Calculated properties

formula & case & method & remark & result \\
\hline
H transfer to the surface, BH2OC(CH3)(CHC(CH3)(O))* → BHOC(CH3)(CHC(CH3)(O))* + H*, on Ru(0001) & - & r²SCAN+rVV10//rev-vdW-DF2 & the same calculation in rev-vdW-DF2 missed its lab check & activation energy from the adsorbed reactant 0.03 eV; TS energy vs. gas-phase reactant -3.26 eV \\
*MoF6 → *MoF5 + *F over Mo(110) & - & RPBE//rev-vdW-DF2 & an adsorbed state has a lower form, perhaps behind a barrier; the saddle is mainly another motion than the bond's breaking & activation energy from the adsorbed reactant 0.30 eV \\
cleavage of adsorbed SiCl2F into adsorbed SiCl2 and one F adatom on the Si-terminated (021) face of TiSi2 in the C49 structure (lattice constants ordered a < c < b) & - & optB88-vdW//rev-vdW-DF2 & the same calculation in rev-vdW-DF2 missed its lab check & activation energy from the adsorbed reactant 0.84 eV \\
reaction Ir(cyclo[CCH2CH2CHCHCH2CH2CH])* → Ir* + cyclo[CCH2CH2CHCHCH2CH2CH]* on Ir(111) precovered with 3.9 O per nm² & cell cross-section 1.03 nm^2 & optB88-vdW//rev-vdW-DF2 & the same calculation in rev-vdW-DF2 missed its lab check on clean surfaces' barriers; the saddle has no imaginary mode on a rigid slab; the layer rearranges into a higher form than its reference, and a lower one may exist; the barrier may be too low, as DFT didn't follow the whole path; DFT didn't follow the whole path & activation energy from the adsorbed reactant 1.93 eV; activation barrier for the back reaction starting from separately adsorbed products 1.29 eV; change in transition-state energy from the clean surface, with both energies relative to the gas 0.45 eV \\
*CF3C(O)2CC(CF3)O → *CF3C(O)CC(CF3)O + *O over Rh(211) & - & rev-vdW-DF2 & this method missed its lab check & activation energy from the adsorbed reactant 0.37 eV \\
reaction Si3H8* → SiH3SiH2* + SiH3* on Si-terminated tetragonal MoSi2(112) precovered with 16.9 Si per nm² & cell cross-section 1.24 nm^2 & RPBE//rev-vdW-DF2 & the surface itself rearranges; the layer rearranges into a lower form than its reference; the layer has a lower arrangement that the search missed; counts from the reactant's rearranged layer; the reactant is unbound in this method, so this means little & activation energy from the adsorbed reactant 0.86 eV \\